SiH3Cl adsorbed on Si-terminated HfSi(210) (axes b < c < a) by detailed balance with unit sticking on RPBE//rev-vdW-DF2 (remark: the same calculation in rev-vdW-DF2 missed its lab check on binding energies) => log10 of the desorption rate constant in s⁻¹ (200 °C) 10.0, log10 of the desorption rate constant in s⁻¹ (300 °C) 11.2, log10 of the desorption rate constant in s⁻¹ (400 °C) 12.0
Hf1 O4 Zr1 (space group Pc), point defect La_Zr, polar orthorhombic phase, Hf and Zr in alternate (001) planes, charge 0, spin 1/2, about C1 symmetry, nucleus: O with 1 O at 2.08 Å, 2 Hf at 2.19 to 2.34 Å and 2 Zr at 2.21 to 2.27 Å, 2.08 Å from the atom with the most spin by hybrid DFT (HSE06) (remark: a lower, rearranged state exists) => isotropic ¹⁷O hyperfine coupling a -73.4 MHz, axial ¹⁷O hyperfine coupling b (A∥ = a + 2b) -65.3 MHz, quadrupole coupling eQVzz/h of ¹⁷O -6.39 MHz, field-gradient asymmetry η 0.20, net spin on the atom (in its Voronoi cell) 0.399 electrons, net s spin on the atom (in its PAW sphere) 0.012 electrons
SiO2 (amorphous, surface OH: 4.1 nm⁻²), band of the symmetric Si-O stretch of O bonded to C and Si (mixed with the skeletal bend at Si bonded to C and three O; Si-C stretch of CH2 bonded to C and Si; one mode per cell) at the reacting site after the step O-H* + Si(nPr)(OMe)3 → O-Si(nPr)(OMe)2* + MeOH, in-plane cell area of 1.5 nm² by rev-vdW-DF2 (remark: such values missed their lab check in r2SCAN+rVV10; one small patch, and a learned potential made the glass; the product may have lower forms) => harmonic wavenumber 779 cm-1
gaseous NbO(NH2)⁺, cation of: amidooxoniobium by ωB97M-V//ωB97X-D3(BJ) => ground-state spin multiplicity 2
(22-43) twin boundary in WC-type WC by LAK + Landauer transport (remark: the same calculation in r2SCAN missed its lab check on pure metals' clean boundaries) => specific resistance 10.2 fΩ m², mean electron reflection probability 68.2 %, Landauer conductance per area 0.06689 ×10¹⁵ S/m²
model of the nitrided Si(001)–SiO2 interface, O atom (bonded to 2 Si at 1.63 to 1.64 Å with an angle of 152°; 1.6 Å from the defect's centre; 5.5 Å into the amorphous SiO2 from the interface) at a Si dangling bond (backed by three O) (charge 0; spin moment 1 μB; 5.9 Å into the amorphous SiO2 from the interface) in a stack by HSE06 ΔSCF (remark: atoms' shifts narrowly missed their lab check; one small model of the interface; the mean of any spin-split line) => core-level O 1s binding-energy shift (relative to the mean line inside the amorphous SiO2 without the defect) -0.17 eV
baddeleyite-type HfO2, Zr_Hf-C_O associate, charge -2, on the O site with 4 Hf at 2.14 to 2.25 Å, atom: Hf with 6 O at 2.08 to 2.31 Å and 1 C at 2.10 Å, 2.1 Å from the defect by r²SCAN ΔSCF (remark: such values missed their lab check, which had only other elements; the frozen core may make Hf's shifts 10 to 20% too large) => core-level Hf 4f binding-energy shift (relative to the perfect crystal) -1.43 eV, initial-state part of the Hf 4f shift (relative to the perfect crystal) -1.09 eV, final-state (screening) part of the Hf 4f shift (relative to the perfect crystal) -0.34 eV
the first transition state in the aqueous cleavage of the Si-O bond of Si(OH)F2-OH by water, 3 further explicit waters, in pure water, associative path; at this point: Si-O forms by ωB97M-V/SMD//B3LYP-D4 => Si-O Wiberg bond order (bond to the leaving group) 0.80, intrinsic atomic orbital charge on the central Si 2.01 e, intrinsic atomic orbital charge on the leaving O -0.93 e, Si-O Wiberg bond order (forming bond) 0.20
pristine Si-terminated (100) surface of MnP-type PtSi, cleavage plane chosen to leave the surface layer 0.96 Å above the adjacent (Pt) layer, primitive (1×1) cell by DFT (r2SCAN) => relaxation of the top interlayer spacing (negative if it contracts) -7.7 %
3C-SiC (space group F-43m), W on Si's site, charge +2, no free-carrier scattering, 1e20 defects/cm³ by HSE06 (partly with r²SCAN force constants) + T-matrix and Boltzmann transport (remark: the same calculation in r2SCAN missed its lab check on dopants that give free carriers; from a small supercell, whose images affect the defect strongly) => mean phonon-defect scattering rate from the mass change alone (2 THz) 3.2 ns⁻¹, mean phonon-defect scattering rate from the mass change alone (3 THz) 39 ns⁻¹, mean phonon-defect scattering rate from the mass change alone (4 THz) 600 ns⁻¹, mean phonon-defect scattering rate from the mass change alone (6 THz) 140 ns⁻¹, mean phonon-defect scattering rate from the mass change alone (8 THz) 67 ns⁻¹, mean phonon-defect scattering rate from the mass change alone (12 THz) 63 ns⁻¹
interstitial H in amorphous In-Ga-Zn oxide (In:Ga:Zn = 2:1:1) by HSE06 + transition-state theory with r²SCAN prefactors (remark: a learned potential made the glass; the activation energy is too high, to judge by measurements) => standard deviation over samples of the activation energy of the defect's diffusivity (charge +1, 100 to 400 °C) 0.23 eV
Ti(0001) with a terrace Cl coverage of 5.1 nm⁻², etch step *TiCl2 + *Cl → TiCl3(g) (the Ti is an adatom, and takes Cl from the terrace), surface area of 1.19 nm² per cell by r²SCAN+rVV10 (remark: not checked against measurements; r2SCAN+rVV10's magnetism here may be an artefact; the product is barely a minimum) => reaction energy (to the adsorbed products, before desorption) 0.23 eV
intermediate in the aqueous cleavage of the Al-O bond of Al(OH)F(H2O)-OAl(OH)2(H2O) (a cluster model of Al2O3) by HF with H3O⁺, 3 further explicit waters, etchant at 1 mol/L, its parts already together, a path on which the metal first binds the new group; at this point: with the bond whole and a new group other than water on the metal by ωB97M-V/SMD//B3LYP-D4 => Al-O Wiberg bond order (bond to the leaving group) 0.35, intrinsic atomic orbital charge on the central Al 1.52 e, intrinsic atomic orbital charge on the leaving O -0.89 e
breaking of the B-O bond of [B(OH)3-OH]⁻ with HF as the aqueous etchant, reactants plus 3 explicit H2O, etchant conc. 1 M, dissociative mechanism by r²SCAN-D4/SMD//B3LYP-D4 (remark: this method missed its lab check) => Gibbs energy barrier at 25 °C (largest rise from the reactants or any minimum reached first) 30.9 kJ/mol, log10 of the Eyring rate per bond in s⁻¹ (25 °C, 1 mol/L of etchant) 7.4
Ga1 In1 O4 Zn1 (space group R3m), point defect Mg_In by hybrid DFT (HSE06) => distance from the Mg atom to its nearest neighbour, O (charge +1) 2.01 Å, displacement of the Mg atom from the lattice site (charge +1) 0.24 Å, distance from the Mg atom to its nearest neighbour, O (charge -1) 2.16 Å, displacement of the Mg atom from the lattice site (charge -1) 0.00 Å
the aqueous oxidation of the Ge-H bond of Ge(OH)3-H by peracetic acid, 3 further explicit waters, etchant at 1 mol/L, multistep oxidation by LC-ωPBE-D3(BJ)/SMD//B3LYP-D4 (remark: this method missed its lab check; B3LYP-D4 and ωB97M-V disagree, so the saddle may be misplaced; ωB97M-V's barriers for Ge and SiGe are far above those from measured etch rates) => Gibbs energy barrier at 25 °C (largest rise from the reactants or any minimum reached first) 155.6 kJ/mol, log10 of the Eyring rate per bond in s⁻¹ (25 °C, 1 mol/L of etchant) -14.5